## ZnCdGe2P2As2 [C2]
B1WC results
calculated band gap: 1.28 eV